Computed values

Cs₃Ti₂Br₉ (#36) | r²SCAN+U+rVV10 and HSE06 | wavenumber of the highest-lying longitudinal polar phonon: 300 cm⁻¹